Simulation summary

formula & system & method & remark & result \\
\hline
a 5-layer stack of H-MoTe2 in AbA BcB AbA BcB CaC stacking & sites lettered from the bottom, anions in capitals & rev-vdW-DF2 & not checked against measurements & theoretical bandgap 0.81 eV \\
(Sc, V) co-doped monoclinic HfO2 (P21/c) with 6.25% Sc and 6.25% V on the cation sites & stress-free, Hf28Sc2V2O64 SQS supercell, one configuration & hybrid DFT (HSE06) & not checked against measurements & theoretical bandgap (counting any defect levels) 3.44 eV \\
polar orthorhombic Hf0.5Zr0.5O2 doped with 3.12% Ca (cation-site basis) with both compensating (1.56%) and uncompensated (1.56%) vacancies on the O sites & stress-free, Zr16Hf15CaO62 SQS supercell, one configuration & hybrid DFT (HSE06) & not checked against measurements & theoretical bandgap (counting any defect levels) 2.33 eV \\
Al0.67Sc0.33N:Hf,C (layered hexagonal, planarity enforced, Hf = 2.08% of cations, C = 2.08% of anions) & stress-free, Al31Sc16HfCN47 SQS supercell, one configuration & HSE06 on r2SCAN+rVV10 geometries & this method missed its lab check & theoretical bandgap (counting any defect levels) 2.37 eV \\
PtS2-supported PtSSe layer (S-Pt-Se upward) in AbC AcB registry & stacking sequence read from the bottom up, capital letters denote anions, lattice-matched by strain & optB86b-vdW & not checked against measurements & theoretical bandgap 0.83 eV \\
cubic rocksalt (B1) GaN with beryllium and silicon substituting 4.17% and 4.17% of the cations, respectively & stress-free, Ga44Be2Si2N48 SQS supercell, one configuration & HSE06 on r2SCAN+rVV10 geometries & this method missed its lab check & theoretical bandgap (counting any defect levels) 2.04 eV \\
Hf0.5Zr0.5O2 (polar orthorhombic Pca2₁) doped with Sr on 6.25% of the cation sublattice and charge-balanced by vacancies on 3.12% of O sites & (111) film under -2% biaxial strain, one quasirandom Hf15Zr15Sr2O62 supercell, lowest of the unconstrained polarization-reversal paths found, 32 f.u. reversed & HSE06 on r2SCAN+rVV10 geometries & - & theoretical bandgap (at the transition state) 5.56 eV \\
AlN with dual cation substitution by Mg (16.7%) and Zr (16.7%) in the layered-hexagonal (h-BN-type) phase, layers held planar & in-plane lattice fixed to that of wurtzite (0001) at -1% biaxial strain, one Al32Mg8Zr8N48 special quasirandom structure & HSE06 on r2SCAN+rVV10 geometries & this method missed its lab check & theoretical bandgap (counting any defect levels) 1.70 eV \\
Hf0.5Zr0.5O2 (polar orthorhombic Pca2₁) doped with Er on 6.25% of the cation sublattice and charge-balanced by vacancies on 1.56% of O sites & (001) layer under equibiaxial strain of -2%, one Hf15Zr15Er2O63 special quasi-random cell, domain-wall-free polarization reversal through the tetragonal phase & HSE06 on r2SCAN+rVV10 geometries & 4f levels left out & theoretical bandgap (at the transition state) 5.30 eV \\
bilayer of GaSe-type GaInS2 (S-In-Ga-S from the bottom) on SnSe2 in AbC BaaB stacking & stacking sequence read from the bottom up, capital letters denote anions, lattice-matched by strain & rev-vdW-DF2 & not checked against measurements & theoretical bandgap 0.59 eV \\
ZrSe2-supported SnSSe layer (S-Sn-Se upward) in AbC BaC registry & stacking sequence read from the bottom up, capital letters denote anions, lattice-matched by strain & optB86b-vdW & not checked against measurements & theoretical bandgap 0.19 eV \\
sphalerite-structure AlN:(Mg,W) with 37.5 at.% Mg and 12.5 at.% W relative to all cations & stress-free, Al24Mg18W6N48 SQS supercell, one configuration & DFT (r2SCAN) & the same calculation in HSE06 missed its lab check & theoretical bandgap (counting any defect levels) 0.85 eV \\
antipolar orthorhombic (Pbca) Hf0.5Zr0.5O2 with La on 6.25% of cation sites, compensating vacancies on 1.56% and uncompensated vacancies on 3.12% of O sites & stress-free, Hf15Zr15La2O61 SQS supercell, one configuration & HSE06 on r2SCAN+rVV10 geometries & not checked against measurements & theoretical bandgap (counting any defect levels) 1.18 eV \\
zinc blende ZnO with Li on 8.33% of the cation sites and Sc on 8.33% of the cation sites & stress-free, one quasi-random Zn40Li4Sc4O48 cell & DFT-LDA & the same calculation in HSE06 missed its lab check & theoretical bandgap (counting any defect levels) 1.10 eV \\
BP–MoSSe bilayer in AbA Ba stacking, with BP on the Se face of MoSSe (S-Mo-Se from the bottom) & stacking sequence read from the bottom up, capital letters denote anions, lattice-matched by strain & rev-vdW-DF2 with spin-orbit coupling & not checked against measurements & theoretical bandgap 0.90 eV \\
Hf0.5Zr0.5O2:Ce (Pca2₁, Ce on 12.5% of cation sites) & (111) film under +2% biaxial strain, one quasirandom Hf14Zr14Ce4O64 supercell, lowest of the unconstrained polarization-reversal paths found, 32 f.u. reversed & HSE06 on r2SCAN+rVV10 geometries & - & theoretical bandgap (at the transition state) 3.86 eV \\
wurtzite-type GaN with magnesium substituted on 4.17% and tin on 4.17% of the cation sites & zero pressure, single Ga44Mg2Sn2N48 SQS realization, lowest switching path found with all atoms free to move independently, 48 f.u. & HSE06 on r2SCAN+rVV10 geometries & - & theoretical bandgap (at the transition state) 2.87 eV \\
polar orthorhombic (Pca21) Hf0.5Zr0.5O2 with Al on 6.25% of the cation sites and Ta on 6.25% of the cation sites & (001) film at 0% biaxial strain, one quasi-random Hf14Zr14Al2Ta2O64 cell, uniform polarization reversal with oxygen crossing the cation planes, through Pbcm & HSE06 on r2SCAN+rVV10 geometries & - & theoretical bandgap (at the transition state) 5.23 eV \\
an SnS-type monolayer of SnGeSeTe (Ge and Se above, Sn and Te below) & relaxed from a polar start & HSE06 on r2SCAN+rVV10 geometries & not checked against measurements; another form is lower than the polar one & theoretical bandgap 1.16 eV \\
a (100) superlattice of anatase TiO2 and ZrO2 & 3 and 1 cation planes in turn, stress-free, space group P21/m & DD-PBE0 on r2SCAN+rVV10 geometries & not checked against measurements & theoretical bandgap 3.72 eV \\
HfO2 (polar orthorhombic Pca2₁) doped with La on 6.25% of the cation sublattice and charge-balanced by vacancies on 1.56% of O sites & Hf30La2O63 SQS supercell, one configuration, matched to the polar phase's (111) plane at +3% biaxial strain, own lowest-energy orientation & HSE06 on r2SCAN+rVV10 geometries & not checked against measurements & theoretical bandgap (counting any defect levels) 5.14 eV \\
wurtzite-type AlN with gallium substituted on 4.17% and yttrium on 4.17% of the cation sites & zero external stress, single Al44Ga2Y2N48 SQS cell, concerted ferroelectric switching via layered hexagonal geometry & HSE06 on r2SCAN+rVV10 geometries & - & theoretical bandgap (at the transition state) 4.22 eV \\
polar orthorhombic (Pca21) Hf0.5Zr0.5O2 with Sr on 3.12% of the cation sites and compensating vacancies on 1.56% of the O sites & (111) film at 0% biaxial strain, one quasi-random Zr16Hf15SrO63 cell, uniform polarization reversal with the polar and spacer layers swapping roles & HSE06 on r2SCAN+rVV10 geometries & - & theoretical bandgap (at the transition state) 5.41 eV \\
cubic rocksalt (B1) Al0.75Sc0.25N with magnesium and zirconium substituting 8.33% and 8.33% of the cations, respectively & stress-free, Al28Sc12Zr4Mg4N48 SQS supercell, one configuration & HSE06 on r2SCAN+rVV10 geometries & this method missed its lab check & theoretical bandgap (counting any defect levels) 2.24 eV \\